DFT results

Crystal & Method & Crystallographic density Dx [g/cc] & Energy relative to competing phases [meV per atom] & Energy of cohesion [eV per atom] & Electronic DOS g(EF) [per eV per atom] \\
\hline
L12 UIr3 & r2SCAN meta-GGA & 20.68 & -110 & 7.38 & 0.97 \\